Computed values

With ωB97M-V//ωB97X-D3(BJ), we obtain for bond scission in a free FeCl2(CO)2 molecule to form FeCl2(CO) and CO (remark: not checked against measurements) a BDE(0 K) of 0.49 eV.
Calculations on the RuI(CO)3 + I channel of gas-phase RuI2(CO)3 dissociation with r2SCAN-D4//ωB97X-D3(BJ) (remark: not checked against measurements) yield a BDE(0 K) of 2.06 eV.
With CCSD(T)//ωB97X-D3(BJ), we obtain for the gas-phase dissociation SeHPh → SePh + H (remark: not checked against measurements) a BDE(0 K) of 3.07 eV.
Calculations on the gas-phase dissociation SiFBr → SiBr + F with CCSD(T)//ωB97X-D3(BJ) (remark: not checked against measurements) yield a BDE(0 K) of 6.25 eV.
Calculations on the gas-phase dissociation Si(O)HMe → Si(O)Me + H with ωB97M-V//ωB97X-D3(BJ) (remark: not checked against measurements) yield a BDE(0 K) of 3.58 eV.
Calculations on the gas-phase dissociation HfHF → HfH + F with CCSD(T)//ωB97X-D3(BJ) (remark: not checked against measurements) yield a BDE(0 K) of 6.77 eV.
Calculations on the gas-phase dissociation AlMe(OH)2 → AlMe(OH) + OH with PBE0-D3(BJ)//ωB97X-D3(BJ) (remark: not checked against measurements) yield a BDE(0 K) of 5.29 eV.
Calculations on the gas-phase dissociation MoCl3Br2 → MoCl3Br + Br with CCSD(T)//ωB97X-D3(BJ) (remark: not checked against measurements; some of this molecule's thresholds have a large triples correction) yield a BDE(0 K) of 1.27 eV.
Calculations on the gas-phase dissociation SeHMe → SeH + CH3 with r2SCAN-D4//ωB97X-D3(BJ) (remark: not checked against measurements) yield a BDE(0 K) of 2.48 eV.
Calculations on the gas-phase dissociation SiMe2(NCO) → SiMe2 + NCO with ωB97M-V//ωB97X-D3(BJ) (remark: not checked against measurements) yield a BDE(0 K) of 3.94 eV.
With PBE0-D3(BJ)//ωB97X-D3(BJ), we obtain for the gas-phase dissociation WF5(NHMe) → WF4(NHMe) + F (remark: not checked against measurements) a BDE(0 K) of 4.34 eV.
Calculations on the gas-phase dissociation ZnEt(OH) → ZnEt + OH with B2GP-PLYP-D3(BJ)//ωB97X-D3(BJ) (remark: not checked against measurements) yield a BDE(0 K) of 4.30 eV.
With CCSD(T)//ωB97X-D3(BJ), we obtain for the gas-phase dissociation TiCl3(OH) → TiCl3 + OH (remark: not checked against measurements; some of this molecule's thresholds have a large triples correction) a BDE(0 K) of 4.54 eV.
With r2SCAN-D4//ωB97X-D3(BJ), we obtain for the gas-phase dissociation ZrCp(NH2)2 → Zr(NH2)2 + Cp (remark: not checked against measurements; a ground state's spin is unsure) a BDE(0 K) of 4.42 eV.
With B2GP-PLYP-D3(BJ)//ωB97X-D3(BJ), we obtain for the ZrOCl + Cl channel of gas-phase ZrOCl2 dissociation (remark: not checked against measurements) a BDE(0 K) of 5.06 eV.
Calculations on the gas-phase dissociation InMe(NMe2) → InMe + NMe2 with PBE0-D3(BJ)//ωB97X-D3(BJ) (remark: not checked against measurements) yield a BDE(0 K) of 1.02 eV.